Calculated properties

Se on S's site in free-standing monolayer WSSe (Janus 2H) by hybrid DFT (HSE06) (remark: not checked against measurements) → formation enthalpy of the neutral defect relative to solid Se and α-S 0.34 eV